DFT results

Crystal & Space group & System & observed & Method & Remark & Result \\
\hline
ordered PbS0.6Se0.4 & #71 & (010) facet, 12.2 Å thick layer & - & TPSS & - & EA 3.13 eV \\
pyrite-type SnO2 & Pa-3 & (001) surface, 10.3 Å film & bulk SnO2 (rutile, P42/mnm): band gap = 3.7 eV & DFT-PBEsol & - & theoretical lowest direct bandgap 0.412 eV \\
Pt3S2Se4 & #156 & neutral Pt vacancy (V_Pt) (site 3 of 3), 36-atom supercell, elemental reference states & - & optB88-vdW & - & defect formation enthalpy ΔHf 3.50 eV \\
LiC & #71 & P substitutional on C (P_C), 1 in every 16 substituted & - & MACE-MPA-0+D3(BJ) (machine-learned potential) & - & ΔE_sub 0.68 eV \\
In2AlSb3 & P3m1 & (11-20) surface, 6.8 Å film & - & HSE06@PBE & - & theoretical lowest direct bandgap 1.076 eV \\
ZrCrRu2 & P4/mmm & (110) surface, 4.5 Å film & - & RPBE & - & magnetization M 0.51 μB per atom \\
LaScTa2O8 & #8 & - & - & DFT-PBEsol & - & theoretical maximum gap around the Fermi energy 3.292 eV; theoretical HOMO-LUMO energy gap ΔEHL 3.292 eV \\
Sc3GaAl2N6 & #12 & - & - & PET-OMat-S (machine-learned potential) & - & volume per atom 10.2 A^3/atom \\
ordered CdSe0.1S0.1Te0.8 & #6 & - & - & TPSS & doubtful: it includes the strain energy of another functional's geometry & energy relative to the composition-weighted average of Cd5STe4 and Cd5SeTe4 in their R3m forms -0.389 meV per atom \\
Y2O3 & #167 & - & Y2O3 (Ia-3): band gap = 5.6 eV (approximate) & DFT-PBEsol & - & theoretical maximum gap around the Fermi energy 4.394 eV; theoretical HOMO-LUMO energy gap ΔEHL 4.394 eV \\
MnSiSb2 & #156 & (11-20) facet, 4.0 Å thick layer & - & DFT-PBEsol & - & N(E) within ~0.2 eV of EF 0.319 states/eV per atom; electron spin polarization in an energy window around EF 0.89 %; maximum atom-resolved spin moment 4.159 μB \\
chalcopyrite-type ZnSnSb2 & - & (110) facet, 4.4 Å thick layer & - & SCAN & doubtful: it includes the strain energy of another functional's geometry & surface energy 0.48 J/m^2 \\
SnGe2 & #156 & neutral F interstitial defect (F_i), supercell of 24 atoms & - & DFT-PBEsol & - & N(E) within ~0.4 eV of EF 0.136 states/eV per atom \\
ZrP2 & #62 & (010) facet, 5.2 Å thick layer & - & DFT (LDA) & - & theoretical band-gap energy 0.00 eV \\
ordered BiOI0.25Br0.75 & #6 & - & - & DFT-PBEsol & - & volume per atom 22.3 A^3/atom \\
monoclinic AlNbO4 & C2/m & (100) surface, 5.8 Å film & - & DFT-PBE & - & surface energy 0.54 J/m^2 \\
Co & - & (0001) film, about 14 Å thick & - & WC & - & magnetization M 1.66 μB per atom \\
TaAsP & #12 & - & - & DFT-r2SCAN & - & smallest interatomic separation 2.382 Å \\
galena (PbS) & #225 & (001) facet, 17.7 Å thick layer & PbS (Fm-3m): electron affinity = 4.6 eV (300 K) & DFT-PBEsol & - & EA 3.54 eV \\
ordered Sn0.5Ge0.5 & #216 & (110) facet, 6.6-Å-thick slab passivated with hydrogen & - & PET-OMAD-S (machine-learned potential) & - & excess energy per unit surface area vs. the bulk and free H2 molecules 0.414 J/m^2 \\
VPtNi & #44 & (010) facet, 7.3 Å thick layer & - & DFT-PBE & - & workfunction 4.55 eV \\
CuPt-ordered In2PAs & R3m & - & - & DFT-PBEsol & - & volume per atom 26.6 A^3/atom \\
MgAl2O4 & #160 & - & - & DFT (LDA) & - & theoretical maximum gap around the Fermi energy 4.358 eV; theoretical HOMO-LUMO energy gap ΔEHL 4.358 eV \\
ordered Sb2Se0.5Te2.5 & #12 & (010) facet, 4.2 Å thick layer & - & revPBE & - & EA 3.17 eV \\